Simulation summary

compound, case, functional, remark, "reaction energy of filling the O vacancy (negative if favourable) (from ½F2, charge 0 when empty and +1 when filled, Fermi level at the conduction band minimum) [eV]", "reaction energy of filling the O vacancy (negative if favourable) (from ½F2, charge +2 when empty and +1 when filled, Fermi level at the conduction band minimum) [eV]"
F on O's site in amorphous InGaZnO4 (cooled at 3 K/ps), "at an O site originally bonded to Ga at 1.85 Å, Zn at 1.97 Å, Zn at 2.14 Å, In at 2.21 Å", DD-PBE0, a learned potential made the glass; not checked against measurements; one site in one model, -4.22, -5.12